With RPBE, we obtain for the Σ3 (111)[1-10] symmetric tilt CSL boundary in CsCl-type NiAl with Ni substituted by Mn (one solute per 0.57 nm² of boundary area) (remark: not checked against measurements) an E_seg at the most stable segregation site, relative to a substitutional site in bulk NiAl (negative if bound) of -0.30 eV.